Calculated properties

* Mo3NbSe4Te4 [P3m1], vanadium on the Mo site (next to 6 Se), 1 in 9: MACE-MPA-0 (machine-learned potential) (remark: doubtful: it includes the strain energy of another functional's geometry) ΔE_sub 0.1 eV
* SrAsH [P21/m], Si substituting for As, 1 in 16: vdW-DF-cx (remark: doubtful: it includes the strain energy of another functional's geometry) ΔE_sub 2.1 eV
* In6GaPAs6 [Imm2], Sn substituting for In (site 4 of 6), 1 in 12: r2SCAN ΔE_sub 1.2 eV
* Sn2Te3 [R-3m], Br on the Te site (3-fold site), 1 in 21: MS-B86bl (remark: doubtful: it includes the strain energy of another functional's geometry) ΔE_sub -0.4 eV
* BaSrRu2O6 [I-42m], Sb substituting for Ru, 1 in 6: r2SCAN+D3(BJ) ΔE_sub -1.1 eV
* Sn2Pb2SeTe3 [P1], Sb on the Se site, 1 in 4: SevenNet-0 (machine-learned potential) ΔE_sub 1.1 eV
* Sn3Pd12Ta [P4/mmm], Ga on the Sn site (site 2 of 2), 1 in 6: r2SCAN+SOC (remark: doubtful: it includes the strain energy of another functional's geometry) ΔE_sub -0.2 eV
* SnHf2GeO8 [Pm], Cl on the O site (site 5 of 8), 1 in 16: PBEsol ΔE_sub 4.0 eV
* SnSrGeO5 [C2/c], Bi on the Ge site, 1 in 4: PBEsol ΔE_sub 3.8 eV
* ZnTe [F-43m], Zr substituting for Zn, 1 in 16: HSE06 ΔE_sub 1.1 eV
* MoTiGe4 [C2/m], vanadium on the Ti site, 1 in 6: PBEsol ΔE_sub 0.6 eV
* Zr6NbRh5 [C2/m], Ti substituting for Zr (next to 2 Nb and 6 Rh), 1 in 12: PBEsol ΔE_sub 0.1 eV
* MgAg2In [Fm-3m], Au substituting for Ag, 1 in 16: PBEsol ΔE_sub -0.5 eV
* Zn3BeSe4 [R3m], Sb on the Se site (site 4 of 4), 1 in 16: r2SCAN+D3(BJ) ΔE_sub 2.9 eV
* SnSi2N4 [Cc], C substituting for N (site 2 of 4), 1 in 16: PBEsol ΔE_sub 3.0 eV
* Ta2Ca2O7 [C2/m], Hf on the Ta site, 1 in 6: PBEsol ΔE_sub 1.8 eV